Calculated properties

At the r²SCAN level, YScCu2 in P4/mmm shows a volume per atom of 18.8 Å3/atom.

According to r²SCAN, CaInGeH in P3m1 has a volume per atom of 20.3 Å3/atom.